First-principles data

Compound & Symmetry & Theory & Atomization energy per atom [eV/atom] & observed \\
\hline
CaF2 & P4_2/mnm & AFQMC & 5.331 & CaF2 (Fm-3m): cohesive energy 5.35 eV per atom \\
AsSeI & P21/m & AFQMC & 2.503 & - \\
Sr2NH & P-3m1 & AFQMC & 3.272 & - \\
GeI2 & R-3m & AFQMC & 2.574 & GeI2 (P-3m1): cohesive energy 2.31 eV per atom (heats of formation) \\